Calculated properties

## BN in F-43m, interstitial Na, charge +1
r²SCAN results
separation between the sodium atom and each of its 4 nearest boron atoms: 1.79 angstrom
force constant k of the Na–B stretch (4 nearest B atoms): 17.5 eV/Å²
separation between the sodium atom and each of its 6 nearest nitrogen atoms: 1.91 angstrom
force constant k of the Na–N stretch (6 nearest N atoms): 14.8 eV/Å²